We ran r²SCAN on the (11-20) surface of Nb4B2SnS in P-6m2 (6.6 Å film) and found that its mean nearest-neighbour (NN) spacing is 2.321 Å, its vertical distance between the film's topmost and bottommost nuclei is 5.555 Å and its min. internuclear distance is 2.172 Å.